{"compound": "NH4In4I5", "space_group": "P-4", "method": "r²SCAN+rVV10", "theoretical lowest direct bandgap [eV]": 2.09}
{"compound": "LuCuI4", "space_group": "Pc", "method": "HSE06", "theoretical lowest direct bandgap [eV]": 3.95, "volumetric mass density [g/cm^3]": 4.87, "decomposition energy (negative if stable) [meV/atom]": 59}